Simulation summary

compound; system; functional; electron affinity [eV]
MgSbSe2Br; (110) film, about 11 Å thick (on the ordered crystal's own axes), with Cl for the outermost Br; hybrid DFT (HSE06); 3.9